r²SCAN+rVV10 predicts that the reaction Y(acac)3* → Y vacancy + Y(acac)3(g) at a top Y atom (originally bonded to 8 F) on YF3(010) (1.66 nm² cell) (remark: not checked against measurements; a state may be metastable) has a desorption energy of the etch product of 4.75 eV.

PBEsol + transition-state theory with r²SCAN vibrations gives the Ir vacancy on MnP-structured IrSi(011) with Si termination (ideal cut, lowest-energy termination) (remark: the same calculation in r2SCAN missed its lab check on pure metals' adatoms; the perfect crystal would probably distort at 0 K; a lower path may exist; the crystal distorts easily, so it may depend on the cell; may not be converged with the cell's size) a log10 of the surface mass-transport diffusivity δD in cm³/s at 100 °C (across [100], stoichiometric crystal) of -64.5, a log10 of the surface mass-transport diffusivity δD in cm³/s at 300 °C (across [100], stoichiometric crystal) of -44.8 and a log10 of the surface mass-transport diffusivity δD in cm³/s at 400 °C (across [100], stoichiometric crystal) of -39.4.